GGA-PBEsol run on hydroxylated (101) face of α-cristobalite SiO2 with 4.9 OH nm⁻² present as single silanols, band of the Si-O stretch of O bonded to Hf and Si (mixed with the Hf-O stretch of O bonded to Hf and Si; one mode per cell) at the reacting site after the step O-HfI3* + H2S → O-HfI2(SH)* + HI (earlier: HfI4 binds at O-H and loses I as HI), lateral cell size 1.6 nm² (remark: such values missed their lab check in r2SCAN+rVV10; the product may have lower forms) finished: harmonic wavenumber = 1007 cm-1